Computed values

crystal & symmetry & system & method & result \\
\hline
rhombohedral barium molybdenum oxide (Ba$_3$Mo$_2$O$_9$) & No. 167 & interstitial lithium atom (Li$_{\mathrm{i}}$) & the study of a defect (r²SCAN, against HSE06's band edges, with one trapped carrier's self-interaction removed) & formation energy of the defect with the Fermi level at mid-gap, under growth conditions that favour it 0.22 eV; ΔE$_f$ of the interstitial (E$_F$ at mid-gap, μ of the pure element) -1.53 eV \\
monoclinic bismuth telluride (Bi$_2$Te$_3$) & No. 12 & interstitial lithium atom (Li$_{\mathrm{i}}$) & the study of a defect (r²SCAN+rVV10, against HSE06's band edges) & formation energy of the defect with the Fermi level at mid-gap, under growth conditions that favour it 0.35 eV; ΔE$_f$ of the interstitial (E$_F$ at mid-gap, μ of the pure element) -1.54 eV \\
cristobalite-like GeSe2 & I-42d & interstitial H & the study of a defect (r²SCAN+rVV10, against HSE06's band edges) & formation energy of the defect with the Fermi level at mid-gap, under growth conditions that favour it 1.52 eV \\
MgSiO3 & Pbcn & interstitial Li & the study of a defect (r²SCAN, against HSE06's band edges) & formation energy of the defect with the Fermi level at mid-gap, under growth conditions that favour it 0.47 eV; ΔE$_f$ of the interstitial (E$_F$ at mid-gap, μ of the pure element) -0.94 eV \\
orthorhombic mercury zinc selenide (HgZn$_3$Se$_4$) & No. 31 & copper dopant on a zinc site (Cu$_{\mathrm{Zn}}$) & the study of a defect (r²SCAN+rVV10, against HSE06's band edges, with one trapped carrier's self-interaction removed) & formation energy of the defect with the Fermi level at mid-gap, under growth conditions that favour it 0.25 eV; mid-gap defect formation energy minimised over sites and allowed chemical potentials 0.24 eV \\
smithsonite (ZnCO$_3$) & No. 167 & interstitial hydrogen atom (H$_{\mathrm{i}}$) & the study of a defect (r²SCAN+rVV10, against HSE06's band edges) & formation energy of the defect with the Fermi level at mid-gap, under growth conditions that favour it 1.81 eV \\
cubic magnesium cadmium sulfide (MgCd$_3$S$_4$) & No. 215 & copper dopant on a magnesium site (Cu$_{\mathrm{Mg}}$) & the study of a defect (r²SCAN+rVV10, against HSE06's band edges) & formation energy of the defect with the Fermi level at mid-gap, under growth conditions that favour it 0.67 eV \\
tetragonal AgCuHgSnTe$_4$ & No. 82 & interstitial fluorine atom (F$_{\mathrm{i}}$) & the study of a defect (r²SCAN, against HSE06's band edges) & formation energy of the defect with the Fermi level at mid-gap, under growth conditions that favour it 1.04 eV; ΔE$_f$ of the interstitial (E$_F$ at mid-gap, μ of the pure element) -2.24 eV \\
orthorhombic magnesium zinc oxide (Mg$_2$ZnO$_3$) & No. 36 & oxygen vacancy (V$_{\mathrm{O}}$) & the study of a defect (r²SCAN, against HSE06's band edges) & formation energy of the defect with the Fermi level at mid-gap, under growth conditions that favour it 1.75 eV \\
orthorhombic magnesium boride (MgB$_7$) & No. 74 & molybdenum dopant on a boron site (Mo$_{\mathrm{B}}$) & the study of a defect (r²SCAN, against HSE06's band edges) & formation energy of the defect with the Fermi level at mid-gap, under growth conditions that favour it 5.80 eV \\
orthorhombic Cd$_4$SeS$_3$ & No. 31 & copper dopant on a cadmium site (Cu$_{\mathrm{Cd}}$) & the study of a defect (r²SCAN+rVV10, against HSE06's band edges) & formation energy of the defect with the Fermi level at mid-gap, under growth conditions that favour it 0.71 eV \\
CuAu-ordered InGaSb$_2$ & - & interstitial iron atom (Fe$_{\mathrm{i}}$) & the study of a defect (r²SCAN+rVV10, against HSE06's band edges) & formation energy of the defect with the Fermi level at mid-gap, under growth conditions that favour it 2.12 eV; ΔE$_f$ of the interstitial (E$_F$ at mid-gap, μ of the pure element) 2.08 eV \\
monoclinic Ag$_2$MgSiSe$_2$S$_2$ & No. 5 & aluminum dopant on a magnesium site (Al$_{\mathrm{Mg}}$) & the study of a defect (r²SCAN, against HSE06's band edges, with one trapped carrier's self-interaction removed) & formation energy of the defect with the Fermi level at mid-gap, under growth conditions that favour it 0.58 eV \\
Al2SiTe & I-42d & Mn on Al's site & the study of a defect (r²SCAN, against HSE06's band edges) & formation energy of the defect with the Fermi level at mid-gap, under growth conditions that favour it 1.75 eV \\
rhombohedral As$_2$Te$_2$Se & No. 166 & phosphorus dopant on a tellurium site (P$_{\mathrm{Te}}$) & the study of a defect (r²SCAN+rVV10, against HSE06's band edges) & formation energy of the defect with the Fermi level at mid-gap, under growth conditions that favour it 0.33 eV \\
triclinic titanium tin oxide (TiSn$_4$O$_{10}$) & No. 2 & oxygen self-interstitial (O$_{\mathrm{i}}$) & the study of a defect (r²SCAN, against HSE06's band edges) & formation energy of the defect with the Fermi level at mid-gap, under growth conditions that favour it 3.30 eV; ΔE$_f$ of the interstitial (E$_F$ at mid-gap, μ of the pure element) 2.20 eV \\
M-YTaO4 & C2/c & interstitial S & the study of a defect (r²SCAN, against HSE06's band edges) & formation energy of the defect with the Fermi level at mid-gap, under growth conditions that favour it 4.54 eV; ΔE$_f$ of the interstitial (E$_F$ at mid-gap, μ of the pure element) 4.54 eV \\
orthorhombic yttrium hafnium oxide (Y$_2$HfO$_5$) & No. 63 & interstitial silicon atom (Si$_{\mathrm{i}}$) & the study of a defect (r²SCAN, against HSE06's band edges) & formation energy of the defect with the Fermi level at mid-gap, under growth conditions that favour it 0.45 eV; ΔE$_f$ of the interstitial (E$_F$ at mid-gap, μ of the pure element) 0.45 eV \\
tetragonal AgCu$_2$SbSe$_4$ & No. 121 & interstitial aluminum atom (Al$_{\mathrm{i}}$) & the study of a defect (r²SCAN, against HSE06's band edges) & formation energy of the defect with the Fermi level at mid-gap, under growth conditions that favour it 2.37 eV \\
orthorhombic ZnGeN$_2$ & - & interstitial lithium atom (Li$_{\mathrm{i}}$) & the study of a defect (r²SCAN, against HSE06's band edges) & formation energy of the defect with the Fermi level at mid-gap, under growth conditions that favour it 0.95 eV; ΔE$_f$ of the interstitial (E$_F$ at mid-gap, μ of the pure element) 0.02 eV \\
monoclinic Be$_2$Ge$_2$As$_3$P & No. 5 & lithium dopant on a beryllium site (Li$_{\mathrm{Be}}$) & the study of a defect (r²SCAN, against HSE06's band edges) & formation energy of the defect with the Fermi level at mid-gap, under growth conditions that favour it 0.79 eV \\
CdZn2Se3 & Cc & Cu on Cd's site & the study of a defect (r²SCAN+rVV10, against HSE06's band edges, with one trapped carrier's self-interaction removed) & formation energy of the defect with the Fermi level at mid-gap, under growth conditions that favour it 0.32 eV; mid-gap defect formation energy minimised over sites and allowed chemical potentials 0.32 eV \\
cubic SiO$_2$ & No. 221 & nitrogen dopant on a silicon site (N$_{\mathrm{Si}}$) & the study of a defect (r²SCAN, against HSE06's band edges) & formation energy of the defect with the Fermi level at mid-gap, under growth conditions that favour it 7.83 eV \\
Mg3ZnTe4 & P-43m & Cu on Mg's site & the study of a defect (r²SCAN+rVV10, against HSE06's band edges) & formation energy of the defect with the Fermi level at mid-gap, under growth conditions that favour it 0.32 eV \\
scheelite-type ScVO$_4$ & No. 88 & antisite scandium on the vanadium sublattice (Sc$_{\mathrm{V}}$) & the study of a defect (r²SCAN, against HSE06's band edges) & formation energy of the defect with the Fermi level at mid-gap, under growth conditions that favour it 2.38 eV \\
rhombohedral BiSb$_3$Te$_6$ & No. 166 & interstitial sodium atom (Na$_{\mathrm{i}}$) & the study of a defect (r²SCAN+rVV10, against HSE06's band edges) & formation energy of the defect with the Fermi level at mid-gap, under growth conditions that favour it 0.78 eV; ΔE$_f$ of the interstitial (E$_F$ at mid-gap, μ of the pure element) -0.98 eV \\
Sc2GeO5 & C2/c & V on Ge's site & the study of a defect (r²SCAN, against HSE06's band edges) & formation energy of the defect with the Fermi level at mid-gap, under growth conditions that favour it -0.08 eV \\
orthorhombic AgPS & No. 62 & interstitial hydrogen atom (H$_{\mathrm{i}}$) & the study of a defect (r²SCAN, against HSE06's band edges) & formation energy of the defect with the Fermi level at mid-gap, under growth conditions that favour it 1.53 eV \\
monoclinic lanthanum phosphide (LaP$_7$) & No. 14 & barium dopant on a lanthanum site (Ba$_{\mathrm{La}}$) & the study of a defect (r²SCAN, against HSE06's band edges) & formation energy of the defect with the Fermi level at mid-gap, under growth conditions that favour it 0.85 eV \\
rhombohedral yttrium indium oxide (Y$_3$InO$_6$) & No. 148 & interstitial aluminum atom (Al$_{\mathrm{i}}$) & the study of a defect (r²SCAN, against HSE06's band edges) & formation energy of the defect with the Fermi level at mid-gap, under growth conditions that favour it 2.87 eV; ΔE$_f$ of the interstitial (E$_F$ at mid-gap, μ of the pure element) -1.05 eV \\
orthorhombic indium tin oxide (In$_2$SnO$_5$) & No. 62 & interstitial nickel atom (Ni$_{\mathrm{i}}$) & the study of a defect (r²SCAN, against HSE06's band edges, with one trapped carrier's self-interaction removed) & formation energy of the defect with the Fermi level at mid-gap, under growth conditions that favour it -1.29 eV; ΔE$_f$ of the interstitial (E$_F$ at mid-gap, μ of the pure element) -1.29 eV \\
monoclinic Ga$_7$BN$_8$ & No. 8 & carbon dopant on a nitrogen site (C$_{\mathrm{N}}$) & the study of a defect (r²SCAN, against HSE06's band edges) & formation energy of the defect with the Fermi level at mid-gap, under growth conditions that favour it 1.54 eV \\